Compound	Symmetry	Method	net spin moment [μ_B/atom]
KSiH3	P21/m	r2SCAN meta-GGA	0.00
CsInSb4	Fdd2	r2SCAN+rVV10	0.00
Rh2WO6	P-31m	r2SCAN+U	0.00
BaIn2P2	P63/mmc	r2SCAN+rVV10	0.00
Na2WOF6	Cm	r2SCAN+U+rVV10	0.00
Sr6Ca2MgTe9	P-3m1	r2SCAN meta-GGA	0.00
Cu4Mg3MoO8	R-3m	r2SCAN+U	0.00
Sc3Co4Ag	Im-3m	r2SCAN meta-GGA	0.00